We ran r2SCAN on the (102) surface of Sr2RhF7 (space group P21/c) (ending in 4 F over F) and found that its calculated surface gap is 2.10 eV.

We ran r2SCAN on the (110) surface of YPd (space group Cmcm) (ending in Y over Pd) and found that its half the trace of the surface stress tensor (tensile positive) is 1.5 N/m.

We ran r2SCAN with HSE06 band edges on Ti on Pb's site in pre-perovskite PbTiO3 (space group I4/m) (remark: further charges may be stable) and found that its spectral width of the emission at T = 300 K (h⁺ capture, initial q = +1) is 0.66 eV.

We ran HSE06 on the Sn–Sn complex (Sn_{Si}–Sn_{Si}) in quartz (silicon dioxide) (space group P3_221) and found that its Eb for neutral pair from neutral constituents (positive = bound) is -0.19 eV.

We ran r2SCAN on a random alloy of Fe0.25Mn0.75Pd (space group P4/mmm) and found that its site-averaged size of the atomic-sphere spin moment on iron is 3.09 μ_B and its site-averaged size of the atomic-sphere spin moment on manganese is 4.11 μ_B.

When a random solid solution of NiZn0.476Sc0.524Sb (space group F-43m) is calculated with r2SCAN, the formation energy per atom is -0.58 eV atom⁻¹.

We ran r2SCAN+rVV10 with HSE06 band edges on a vacancy on the S sublattice (V_{S}) in KLaSiS4 (space group P2_1/m) (4f position, fractional coordinates 0.5, 0.0, 0.23) (remark: further charges may be stable; The perfect crystal gains by a distortion that a defect or a carrier set off in another calculation, so it is probably unstable at 0 K, and these numbers are for the undistorted form) and found that its (0/+2) CTL above the VBM is 1.66 eV and its (0/+2) CTL below the CBM is 1.88 eV.

We ran r2SCAN with HSE06 band edges on Li-site vanadium in Li8N2Te (space group I4_1md) (8b lattice site, (x, y, z) = (0, 0.15, 0.18), growth limit where this defect forms most easily) and found that its formation energy (charge -2, Fermi level at VBM) is 12.62 eV and its formation energy (charge -3, Fermi level at VBM) is 16.34 eV.

When interstitial Si (Si_{i}) in HP-clinoenstatite magnesium metasilicate is calculated with r2SCAN with HSE06 band edges, the (+3/+4) CTL above the VBM is 2.32 eV, the (+3/+4) CTL below the CBM is 4.32 eV, the (+2/+3) CTL above the VBM is 3.51 eV, the (+2/+3) CTL below the CBM is 3.13 eV, the (0/+2) CTL above the VBM is 4.31 eV and the (0/+2) CTL below the CBM is 2.33 eV.

When the (130) surface of Ba2NbF8 (space group Cm) (ending in F over F, from the bulk band edges) is calculated with r2SCAN, the electron affinity is 3.72 eV.

We ran HSE06 on the (10-11) face of Ca3Mg2Cu2As4 (space group P-3m1) (terminated by As over Ca, from the bulk band edges) and found that its ionization potential (IP) is 3.85 eV.

We ran r2SCAN+rVV10 on the (10-11) surface of La8GeSe3S4 (space group R-3m) (ending in 4 La over GeSeS2 and, on the other side, ending in Se2S2 over 4 La) and found that its surface energy γ̄ (mean of top and bottom surfaces) is 1.47 J/m² and its mean tensile surface stress τ (in-plane average) is -0.4 N/m.